DFT results

potassium indium tantalum chloride K<sub>4</sub>InTaCl<sub>12</sub> [R-3m], under biaxial strain of -3% in the (0001) plane by PBEsol -> strain component in the direction normal to (0001) 2.081 %
scandium indium nitride Sc<sub>3</sub>In<sub>2</sub>N<sub>5</sub> [R-3m], under biaxial strain of -3% in the (0001) plane by PBEsol -> strain component in the direction normal to (0001) 1.673 %
delta′-NbN, under biaxial strain of +2% in the (0001) plane by r2SCAN -> strain component in the direction normal to (0001) -0.980 %
SbFeNi<sub>2</sub>O<sub>6</sub> [R3], under biaxial strain of -1% in the (0001) plane by PBE -> strain component in the direction normal to (0001) 1.055 %
GeSi<sub>6</sub> [R3m], under biaxial strain of +1% in the (0001) plane by PBEsol -> strain component in the direction normal to (0001) -0.445 %
Co2Al5 [P63/mmc], +2.4% biaxial strain in the (0001) plane by PBEsol -> strain component in the direction normal to (0001) -1.121 %
intermetallic TaNbAl<sub>10</sub> [P312], under biaxial strain of +2.25% in the (0001) plane by PBE -> strain component in the direction normal to (0001) -1.792 %
WMoSe2Te2 [P3m1], +1.5% biaxial strain in the (0001) plane by rev-vdW-DF2 -> strain component in the direction normal to (0001) -0.685 %
BiSb<sub>7</sub>Te<sub>12</sub> [R3m], under biaxial strain of +2% in the (0001) plane by PBE+D3(BJ) -> strain component in the direction normal to (0001) -2.141 %
zinc cadmium tungsten oxide ZnCdW<sub>2</sub>O<sub>6</sub> [R32], under biaxial strain of -3% in the (0001) plane by PBEsol -> strain component in the direction normal to (0001) 6.939 %
Cd<sub>6</sub>S<sub>5</sub>Te [P3m1], under biaxial strain of -0.75% in the (0001) plane by PBEsol -> strain component in the direction normal to (0001) 0.688 %
In<sub>2</sub>Al<sub>4</sub>N<sub>5</sub>P [P3m1], under biaxial strain of +1% in the (0001) plane by PBEsol -> strain component in the direction normal to (0001) -0.671 %
Cd<sub>5</sub>S<sub>3</sub>Se<sub>2</sub> [R3m], under biaxial strain of +3% in the (0001) plane by PBEsol -> strain component in the direction normal to (0001) -2.643 %
NbWS4 [P-6m2], +3% biaxial strain in the (0001) plane by PBE+D3(BJ) -> strain component in the direction normal to (0001) -0.679 %
tantalum nitride TaN [P6<sub>3</sub>/mmc], under biaxial strain of -1.5% in the (0001) plane by r2SCAN -> strain component in the direction normal to (0001) 0.568 %
rubidium gold copper oxide Rb<sub>6</sub>AuCuO<sub>2</sub> [P-6m2], under biaxial strain of +1.2% in the (0001) plane by PBEsol -> strain component in the direction normal to (0001) -0.122 %
W2MoN3 [P-6m2], -1% biaxial strain in the (0001) plane by PBEsol -> strain component in the direction normal to (0001) 0.656 %
Cd<sub>5</sub>ZnS<sub>3</sub>Se<sub>3</sub> [P3m1], under biaxial strain of +1% in the (0001) plane by r2SCAN -> strain component in the direction normal to (0001) -0.867 %
Mo<sub>4</sub>SeTe<sub>7</sub> [P3m1], under biaxial strain of +0.5% in the (0001) plane by rev-vdW-DF2 -> strain component in the direction normal to (0001) -0.256 %
SnPb<sub>2</sub>Si<sub>3</sub>Ge<sub>6</sub> [P31m], under biaxial strain of -1.6% in the (0001) plane by r2SCAN -> strain component in the direction normal to (0001) 0.512 %
sodium niobium selenide NaNbSe<sub>2</sub> [P6<sub>3</sub>/mmc], under biaxial strain of -1.2% in the (0001) plane by PBEsol -> strain component in the direction normal to (0001) 0.831 %
CdHgTe2 [P3m1], +2% biaxial strain in the (0001) plane by PBEsol -> strain component in the direction normal to (0001) -1.516 %
Cr<sub>5</sub>FeSe<sub>3</sub>Te<sub>3</sub> [P3m1], under biaxial strain of -1% in the (0001) plane by PBEsol -> strain component in the direction normal to (0001) 0.895 %
8H-SiC, under biaxial strain of -0.8% in the (0001) plane by PBE -> strain component in the direction normal to (0001) 0.166 %
TaMoS<sub>2</sub>Te<sub>2</sub> [P3m1], under biaxial strain of +0.8% in the (0001) plane by PBE+D3(BJ) -> strain component in the direction normal to (0001) -0.262 %
NbWS<sub>3</sub>Se [P3m1], under biaxial strain of +1.2% in the (0001) plane by PBE+D3(BJ) -> strain component in the direction normal to (0001) -0.360 %
layered LiNiO<sub>2</sub> [R-3m], under biaxial strain of +0.8% in the (0001) plane by PBEsol -> strain component in the direction normal to (0001) -0.562 %
manganese boride MnB<sub>2</sub> [P6/mmm], under biaxial strain of +2.25% in the (0001) plane by PBEsol -> strain component in the direction normal to (0001) -1.678 %
α-LiAlO<sub>2</sub> [R-3m], under biaxial strain of +0.75% in the (0001) plane by PBEsol -> strain component in the direction normal to (0001) -0.186 %
Mo<sub>4</sub>Cr<sub>4</sub>CN<sub>7</sub> [P3m1], under biaxial strain of +1% in the (0001) plane by PBE (remark: doubtful) -> strain component in the direction normal to (0001) -0.504 %
Pt<sub>3</sub>S<sub>4</sub>Se<sub>2</sub> [P-3m1], under biaxial strain of +1.5% in the (0001) plane by rVV10 -> strain component in the direction normal to (0001) -2.514 %
1T-HfSe<sub>2</sub>, under biaxial strain of -3% in the (0001) plane by PBE+D3(BJ) -> strain component in the direction normal to (0001) 1.137 %